Within r2SCAN+rVV10, Pt<sub>2</sub>PbO<sub>4</sub> (P-1) is found to have a volume per atom of 13.1 Å³/atom. Within r2SCAN, Ti<sub>2</sub>Tl<sub>2</sub>O<sub>7</sub> (P2<sub>1</sub>2<sub>1</sub>2<sub>1</sub>) is found to have a volume per atom of 11.9 Å³/atom. HfTeSe (P2/m) was studied in r2SCAN, where its volume per atom equals 29.8 Å³/atom. Within r2SCAN, Ti2VW (F-43m) is found to have a volume per atom of 15.7 Å³/atom. Within rev-vdW-DF2, HfSe<sub>2</sub> (R-3m) is found to have a volume per atom of 25.6 Å³/atom. Within r2SCAN, HfTi3Ir4GeSb3 (R3m) is found to have a volume per atom of 19.2 Å³/atom. Within r2SCAN, Sr3CaO4 (Pm-3m) is found to have a volume per atom of 16.4 Å³/atom. PbIn<sub>3</sub>Ni<sub>4</sub>Zr<sub>4</sub>Li<sub>3</sub> (R3m) was studied in HSE06, where its volume per atom equals 16.5 Å³/atom. Nb2N3 (Pnma) was studied in r2SCAN, where its volume per atom equals 10.0 Å³/atom. Within r2SCAN, BaSr4MgSiTe4 (P4/nmm) is found to have a volume per atom of 35.8 Å³/atom. Within PBEsol, CoErSb (F-43m) is found to have a volume per atom of 20.0 Å³/atom. Ga<sub>4</sub>Pb<sub>2</sub>SiO<sub>10</sub> (Fdd2) was studied in r2SCAN, where its volume per atom equals 16.4 Å³/atom.